When a perovskite CaTiO3 supercell of 8 formula units with 1 Ti replaced by Mg and another 1 by W (lowest arrangement found, stress-free, space group P1, pseudocubic axes a ≤ b ≤ c, single domain at 0 K and fixed strain) is calculated with LDA (remark: the same calculation in r2SCAN+rVV10 missed its lab check; the cell is polar, so this may be a frozen ferroelectric's response; r2SCAN+rVV10 overestimates undoped CaTiO3's permittivity), the secant permittivity along b between ±1 MV/cm is 112, the P_ind along b (E = 1 MV/cm, stiffer sense) is 9.79 μC cm⁻², the stored energy density at 1 MV/cm along the b axis for the stiffer field polarity is 4.32 J/cm³, the b-axis polarization induced by a 1 MV/cm field of the softer polarity is 9.79 μC cm⁻² and the Wst (1 MV/cm, E ∥ b, softer sense) is 4.35 J/cm³.
When a free-standing (100) nanofilm (thickness 1.95 nm) of titanium monosilicide [Pnma, orthorhombic] (24 atomic layers, both faces Ti-terminated and cut 0.86 Å above the next Si layer) is calculated with r²SCAN, the optimized spacing between layers 1 and 2, counted from the top surface is 0.322 Å, the optimized spacing between layers 2 and 3, counted from the top surface is 0.775 Å and the optimized spacing between layers 3 and 4, counted from the top surface is 0.843 Å.
When Lu-doped β-Ga2O3 (C2/m, 4.17% of Ga sites substituted, 1.6×10²¹ cm⁻³) (periodic array of neutral dopants, site beside 6 O, at the undoped r2SCAN lattice, site symmetry m, no spin-orbit coupling) is calculated with r²SCAN (remark: not checked against measurements), the number of free charge carriers in the host bands per impurity atom is 0.00.
When Zn diffusion along the coincidence interface of Ru(0001) with Ti-terminated TiN(111) (matched at 16:13 surface cells, rotated by 13.9°, TiN strained by 0.3% and 0.3%) is calculated with RPBE (remark: the same calculation in r2SCAN missed its lab check; an idealized interface), the Zn_Ru–V_Ru pair migration barrier along [2-1-10] is 1.96 eV and the Zn_Ru–V_Ru pair migration barrier along [01-10] is 1.96 eV.
We ran harmonic transition-state theory on rev-vdW-DF2 on the surface reaction Mo(N(CH3)2)4(NH2)* → Mo(N(CH3)2)4* + NH2* on β-Mo2N(001) with mixed Mo/N termination (remark: this method missed its lab check on barriers) and found that its 200 °C forward rate constant, log10(k/s⁻¹) is 4.0, its 300 °C forward rate constant, log10(k/s⁻¹) is 5.6, its 400 °C forward rate constant, log10(k/s⁻¹) is 6.8 and its log10 of the reverse rate constant in s⁻¹ at 300 °C, per site at unit coverages is 5.9.
We ran r²SCAN on an O atom (bonded to 2 In and 2 Zn; 3.98 Å from the defect) at an O vacancy (charge +2; the missing O was bonded to 2 In and 2 Zn; nearest metals Zn at 1.8 Å, In at 2.6 Å, Zn at 2.6 Å, In at 2.7 Å and In at 3.4 Å) in amorphous indium gallium zinc oxide with an atomic ratio of In:Ga:Zn = 2:1:3 (remark: not checked against measurements; a learned potential made the glass; includes a lasting rearrangement of the glass; without the cell's charged background, about 0.2 eV higher per unit of positive charge; with the core hole its sign may differ) and found that its O 1s XPS binding energy shift (initial-state approximation) referenced to the mean of all O sites in the defect-free film is 0.50 eV and its ΔEB(O 1s, initial state) with respect to the same site in the defect-free cell is -0.26 eV.
When the silylation channel of the gas-phase SiH3N(CH3)2 + Si2Cl6 reaction leading to SiH3SiCl3 + SiCl3N(CH3)2 is calculated with ωB97M-V//ωB97X-D3(BJ), the Eckart tunneling coefficient of the highest-lying transition state at 100 °C is 1, the Eckart tunneling coefficient of the highest-lying transition state at 200 °C is 1, the Eckart tunneling coefficient of the highest-lying transition state at 300 °C is 1 and the Eckart tunneling coefficient of the highest-lying transition state at 400 °C is 1.
We ran r2SCAN+rVV10//rev-vdW-DF2 on NH3* + O* → NH2* + OH* on Si-terminated Mo5Si3(110) (remark: the same calculation in rev-vdW-DF2 missed its lab check; the barrier may be too low, as DFT didn't follow the whole path) and found that its activation energy relative to the separately adsorbed reactants is 0.91 eV.
When an O atom (bonded to 3 In and 1 Zn; 3.18 Å from the defect) at an O vacancy holding one H (charge +1; as H on metal; the missing O was bonded to 3 In; nearest metals In at 2.1 Å, In at 2.3 Å, In at 2.5 Å, Zn at 3.4 Å and In at 3.5 Å) in amorphous In-Ga-Zn oxide (In:Ga:Zn = 5:1:6) is calculated with r²SCAN (remark: such values missed their lab check; a learned potential made the glass), the oxygen-17 quadrupolar coupling C_Q is 3.26 MHz and the asymmetry ηQ of the quadrupole coupling tensor is 0.56.
We ran RPBE on r2SCAN+rVV10 geometries on one Sr atom on free-standing monolayer 1H-MoTe2 with one Mo vacancy (remark: the same calculation in r2SCAN+rVV10 missed its lab check) and found that its −ΔE_ads at the most stable site, relative to the free atom is 3.06 eV, its energy at the top of the pass-through barrier, relative to the atom far from the sheet is -0.90 eV, its energy at the most stable site relative to an adatom on the pristine sheet is -2.64 eV and its transition-state energy for passing through the sheet, relative to an adatom on the pristine sheet is -0.48 eV.
We ran LDA on wurtzite-type GaN with zinc substituted on 16.7% and silicon on 16.7% of the cation sites ((0001) film at -2% biaxial strain, one quasi-random Ga32Zn8Si8N48 cell, uniform polarization reversal through the layered hexagonal structure) (remark: not checked against measurements) and found that its ferroelectric switching barrier is 638.9 meV per formula unit, its end-point energy difference of the switching path (final minus initial) at fixed dopant arrangement is 2.1 meV per formula unit and its ½ΔP on switching, c-axis component is 148.5 μC cm⁻².
We ran HSE06-D3(BJ)//r2SCAN+rVV10 on the reaction La* + 3 Cl* + HCOOH(g) → La vacancy + LaCl2(HCOO)(g) + HCl(g) at a top La atom (originally bonded to 8 Cl) on (10-10) LaCl3 (1.96 nm² cell) (remark: r2SCAN+rVV10 missed its lab check on which materials etch) and found that its net reaction energy per atom removed is 4.91 eV.
When the reaction Br* + H* → HBr(g) (recombinative desorption) at an adatom and the nearest rest atom (Ge-Br and Ge-H) on otherwise clean Si(111)-2×2 with adatoms (1.54 nm² cell) is calculated with RPBE//r2SCAN+rVV10 (remark: not checked against measurements), the energy of reaction including desorption of the gaseous product is 1.37 eV.
We ran transition-state theory on rev-vdW-DF2//r2SCAN+rVV10 on the etch step (*Ge)SiCl3 + *Si-Cl → *Ge-*Si + SiCl4(g), where the two that stay were already bonded before the step (SiCl4 leaving, with a neighbour's Cl; once the site has reacted with 2 Cl2; Ge in place of two of the site's Si neighbours) on Si(100)-(2×1):Cl with one Cl on each dimer atom (1.18 nm² cell) (remark: r2SCAN+rVV10 missed its lab check on barriers; includes the strain of a crowded layer) and found that its log10(k [s⁻¹]) of the activated step at 25 °C is 9.1, its log10(k [s⁻¹]) of the activated step at 250 °C is 11.0 and its log10(k [s⁻¹]) of the activated step at 600 °C is 12.1.
When tetragonal (P42/nmc) HfO2:Mg with Mg at a cation-site fraction of 6.25% and compensating V_O at an O-site fraction of 3.12% (clamped to the polar phase's (001) plane at -2% biaxial strain, in its own lowest orientation, one quasi-random Hf30Mg2O62 cell) is calculated with r²SCAN (remark: not checked against measurements; the tetragonal cell is distorted, and is tetragonal only on average), the short lattice constant of the pseudocubic cell is 4.934 Å, the intermediate pseudocubic lattice constant is 5.116 Å and the longest pseudocubic lattice constant is 5.180 Å.
We ran DD-r2SCAN on substitutional aluminum on the hafnium site complexed with substitutional aluminum on the hafnium site (AlHf–AlHf) in monoclinic hafnia [P2_1/c, monoclinic] (net spin 1 μB at charge -1 and 0 μB at charge -2, in a metastable form at charge -1) (remark: one charge is never the lowest (negative U); such barriers missed their lab check, and real ones can be far lower) and found that its classical e⁻ capture barrier (CCD curve crossing, q_initial = -1) is 1.53 eV.
When an O atom (bonded to 3 Al of the surface) of reacted RuO4 (split into O3Ru (on Al) and O (on Al)) on bare Al(111) slab (coverage 0.91 per nm²) is calculated with r2SCAN ΔSCF on r2SCAN+rVV10 geometries (remark: its lab check passed, but had no case like this; other products may be lower), the EB(O 1s) (EF = 0, calibrated to one experimental line) is 531.11 eV.
We ran binary-encounter-Bethe (BEB) theory on G0W0 levels//ωB97X-D3(BJ) on gaseous ZrCp2Me2 (name: bis(cyclopentadienyl)dimethylzirconium) (remark: not checked against measurements) and found that its peak electron-impact TICS is 36.7 Å² and its energy of the electron-impact ionisation cross-section maximum is 70 eV.
We ran HSE06 on r2SCAN geometries on an O atom (bonded to 2 In and 1 Ga at 1.83 to 2.22 Å) in amorphous indium gallium zinc oxide with an atomic ratio of In:Ga:Zn = 2:1:2 (defect-free, quenched sample 5) (remark: such values missed their lab check; a learned potential made the glass) and found that its oxygen-17 quadrupolar coupling C_Q is 5.09 MHz.
When hafnium diffusing by the vacancy mechanism in Al1 N1 Ti2 [P6_3/mmc, hexagonal] (on Al's site, paired with a vacancy of Al) is calculated with PBEsol on r2SCAN geometries (remark: not checked against measurements; an upper bound; activation energies built on it missed their lab check), the migration energy in the (001) plane is 0.80 eV and the highest saddle-point energy for solute jumps, relative to the most stable solute–vacancy pair is 0.50 eV.
We ran PW6B95-D3(BJ)//ωB97X-D3(BJ) on the ligand-exchange pathway from AlH(CH3)2 + SnCl4 to AlH(CH3)Cl + Sn(CH3)Cl3 in the gas phase (remark: not checked against measurements) and found that its H(products) − H(reactants) at 298 K is -100.2 kJ/mol.
We ran HSE06-D3(BJ) on r2SCAN+rVV10 geometries on one S atom on free-standing monolayer 1H-WS2 with one S vacancy in the upper face (remark: r2SCAN+rVV10 missed the one such barrier measured; bonds of the sheet break open; the guest pulls one of the sheet's atoms from its place; the atom probably desorbs more easily than it passes; changing places with one of the sheet's atoms may be far easier; partly strain, at r2SCAN+rVV10's lattice constant) and found that its barrier to pass through the sheet from where it lands, from above is 7.70 eV and its penetration barrier from the lower side, relative to the initially adsorbed state is 3.15 eV.
We ran HSE06 on r2SCAN geometries on a Zn atom (bonded to 4 O; 2.31 Å from the defect) at interstitial H (charge +1; as a hydroxyl; nearest metals Zn at 2.3 Å, Zn at 2.4 Å, Zn at 2.8 Å, Zn at 2.9 Å and In at 2.9 Å) in amorphous indium gallium zinc oxide with an atomic ratio of In:Ga:Zn = 1:3:6 (remark: such values missed their lab check; a learned potential made the glass; the sign means little, as η is near 1) and found that its C_Q(⁶⁷Zn) is -15.6 MHz.
When the reaction Si-O + H2 → Si-H + H-O of one molecule with one Si-O bond in amorphous La2Si2O7 (mean over 3 typical bonds) is calculated with r2SCAN+rVV10 (remark: barely checked against measurements; a learned potential made the glass; probably about 0.2 eV too low, to judge by coupled cluster on molecules; the search is unsure in glasses with a metal; at some sites the attacked bond doesn't fully break), the ΔE‡ (relative to the separated gas molecule and glass) is 2.51 eV.